| formula | space group | method | remark | electron effective mass m* [m_0] |
|---|---|---|---|---|
| NaRhS2 | R-3m | BLYP | - | 0.37 |
| MgSnSeO6 | P312 | PBEsol+D3 | - | 0.26 |
| YInS2 (yttrium indium sulfide) | P63/mmc | hybrid DFT (HSE06) | - | 0.42 |
| In2P2S2Te5Se | P1 | SCAN+rVV10 | - | 0.66 |
| TlMgScCl6 (thallium magnesium scandium chloride) | P312 | DFT (PBEsol) | - | 2.06 |
| ZnCa2NAs | P21/m | DFT (PBEsol) | - | 0.68 |
| CdLiTeI | R3m | DFT (PBEsol) | - | 0.13 |
| Ga2In3AsP4 | Imm2 | DFT (PBEsol) | - | 0.05 |
| Hf2ZrNi4Sb4 | I-42m | r2SCAN+rVV10 | - | 1.25 |
| BiGaO3 (bismuth gallium oxide) | Cm | mBJ | - | 0.46 |
| LiAg2La3O6 (lithium silver lanthanum oxide) | C2/m | AM05 | - | 0.77 |
| TiO3 | Cmcm | rVV10 | doubtful | 3.08 |